## gas-phase reaction CH3CH2N(CH3)CH3 → CH3CH2NCH3 + CH3
a collision-limit estimate on r2SCAN-D4//PBE0-D3(BJ) with Lindemann falloff results
remark: not checked against measurements
log₁₀ kub (s⁻¹), upper bound at T = 300 °C and p(N2) = 100 Pa: -6.7